Simulation summary

Task: estimate the r²SCAN+U result for monoclinic KIn2PuCl6 in C2.
Answer: magnitude of the spin contribution to the plutonium magnetic moment in the presence of SOC 4.55 μ_B and net spin magnetisation including spin-orbit coupling 4.85 μB per formula unit

Task: estimate the r²SCAN+rVV10 result for tetragonal CsCeTe4 in P4/nbm.
Answer: magnitude of the spin contribution to the cerium magnetic moment in the presence of SOC 0.97 μ_B and net spin magnetisation including spin-orbit coupling 0.99 μB per formula unit

Q: What does DFT (r2SCAN) give for triclinic Ni2Rh5Ir2 in P-1?
A: The magnitude of the spin contribution to the nickel magnetic moment in the presence of SOC is 0.65 μ_B, the magnitude of the spin contribution to the rhodium magnetic moment in the presence of SOC is 0.23 μ_B and the net spin magnetisation including spin-orbit coupling is 2.53 μB per formula unit.

Task: estimate the DFT (r2SCAN) result for orthorhombic Ti6VSn in Amm2.
Answer: magnitude of the spin contribution to the vanadium magnetic moment in the presence of SOC 2.29 μ_B and net spin magnetisation including spin-orbit coupling 1.17 μB per formula unit

Task: estimate the DFT (r2SCAN) result for triclinic GdCuW2O8 in P-1.
Answer: magnitude of the spin contribution to the gadolinium magnetic moment in the presence of SOC 6.83 μ_B and net spin magnetisation including spin-orbit coupling 6.97 μB per formula unit

Task: estimate the DFT (r2SCAN) result for orthorhombic RbPdNp2S4 in Cmcm.
Answer: magnitude of the spin contribution to the palladium magnetic moment in the presence of SOC 0.16 μ_B, magnitude of the spin contribution to the neptunium magnetic moment in the presence of SOC 3.24 μ_B and net spin magnetisation including spin-orbit coupling 6.77 μB per formula unit

Q: What does r²SCAN+U give for monoclinic NpPuO6Br2 in C2/m?
A: The magnitude of the spin contribution to the plutonium magnetic moment in the presence of SOC is 1.46 μ_B and the net spin magnetisation including spin-orbit coupling is 0.08 μB per formula unit.

Task: estimate the r²SCAN+rVV10 result for monoclinic BaOsO4Br in C2/m.
Answer: magnitude of the spin contribution to the osmium magnetic moment in the presence of SOC 0.28 μ_B

Q: What does DFT (r2SCAN) give for tetragonal ScCo2IrB in P4/mmm?
A: The magnitude of the spin contribution to the cobalt magnetic moment in the presence of SOC is 1.24 μ_B.

Q: What does DFT (r2SCAN) give for TaFeRuIr in Pmmm?
A: The magnitude of the spin contribution to the iron magnetic moment in the presence of SOC is 2.97 μ_B.

Q: What does DFT (r2SCAN) give for WFe4Ni in F-43m?
A: The magnitude of the spin contribution to the tungsten magnetic moment in the presence of SOC is 0.90 μ_B, the magnitude of the spin contribution to the iron magnetic moment in the presence of SOC is 2.22 μ_B, the magnitude of the spin contribution to the nickel magnetic moment in the presence of SOC is 0.42 μ_B and the net spin magnetisation including spin-orbit coupling is 7.82 μB per formula unit.

Q: What does DFT (r2SCAN) give for orthorhombic CaCo2SbN in Cmcm?
A: The magnitude of the spin contribution to the cobalt magnetic moment in the presence of SOC is 1.08 μ_B.